compound; symmetry; case; method; remark; result
SiGeN2O; Cc; +2% uniaxial strain along [100]; PBE; -; calculated band-gap energy 3.5 eV
WC-type molybdenum monocarbide; -; -; PET-MAD-S 1.6 (machine-learned potential); -; atomic volume 10 Å3/atom
Sn2Pt2S7Se; P3m1; -2.25% biaxial strain in the (0001) plane; PBE+D3(BJ); -; strain perpendicular to the (0001) plane 3.177 %
HfZr2TiSe8; I-42m; -; PBEsol+U; without LO-TO splitting; top zone-centre optical mode 279 cm-1